DFT results

When Ni3Ga (space group I4/mmm) is calculated with PET-OMat-S (machine-learned potential), the average volume per atom is 11.4 Å3/atom.
When LiBeP (space group R-3m) is calculated with PBEsol+D3(BJ), the Θ<sub>D</sub> (elastic) is 749.3 K.
We ran r2SCAN+rVV10 on ordered WNbS<sub>2</sub>Te<sub>1.5</sub>Se<sub>0.5</sub> (space group Pm) (remark: doubtful: the cell and its end members may not have kept one structure) and found that its alloy formation enthalpy from the R3m parent compounds WNbS<sub>2</sub>Se<sub>2</sub> and WNbS<sub>2</sub>Te<sub>2</sub> is -3.920 meV atom⁻¹.
We ran DD-r2SCANH on Mg<sub>2</sub>In<sub>2</sub>O<sub>5</sub> (space group R3m) and found that its calculated min. direct gap is 4.365 eV.
We ran r2SCAN meta-GGA on InC<sub>3</sub>O<sub>6</sub>H<sub>3</sub> (space group R3m) (remark: doubtful) and found that its hole eff. mass (directional harmonic avg.) is 1.617 m₀.
When ZnCd<sub>2</sub>C<sub>3</sub>N<sub>6</sub> (space group C2/m) (+1% biaxial strain in the (010) plane) is calculated with DD-RSH-CAM, the calculated min. direct gap is 4.649 eV.
When ordered InCl<sub>0.4</sub>Br<sub>0.6</sub> (space group C2/m) is calculated with PET-MAD-S 1.6 (machine-learned potential), the G<sub>VRH</sub> is 4.70 GPa, the Young's modulus (Voigt–Reuss–Hill average) is 13.04 GPa, the frequency of the highest optical mode at Γ in the computed cell is 123.7 cm^-1, the VRH Poisson's ratio is 0.389, the v<sub>L</sub> (polycrystal) is 2.457 km/s and the polycrystalline transverse sound velocity is 1.048 km/s.
We ran HSE06 hybrid DFT on TaCoNiCu (space group Pmmm) (remark: doubtful: a missing or small moment may come from starting with too little spin, or none) and found that its density of states within about 0.2 eV of the Fermi energy is 0.740 states/eV per atom and its average electron speed at the Fermi level is 2.975 10⁵ m/s.